{"compound": "(101) surface of α-cristobalite SiO2 with 4.9 Q³ silanols per nm²", "system": "reaction O-Al(OH)(OiPr)* + H2O → O-Al(OH)2* + iPrOH (co-reactant's ligand exchange; following O-H* + AlMe2(OiPr) → O-AlMe(OiPr)* + CH4 and then O-AlMe(OiPr)* + H2O → O-Al(OH)(OiPr)* + CH4; the grafted Al is bonded to one O and one OH of the surface), A_cell = 1.63 nm²", "method": "transition-state theory on HSE06-D3(BJ)//r²SCAN+rVV10", "remark": "r2SCAN+rVV10 missed its lab check on barriers; the products lie above the transition state", "lg(k/s⁻¹) for passage over the barrier from the adsorbed state at 100 °C": 9.6, "lg(k/s⁻¹) for passage over the barrier from the adsorbed state at 200 °C": 10.3, "lg(k/s⁻¹) for passage over the barrier from the adsorbed state at 300 °C": 10.7, "lg(k/s⁻¹) for passage over the barrier from the adsorbed state at 400 °C": 11.0}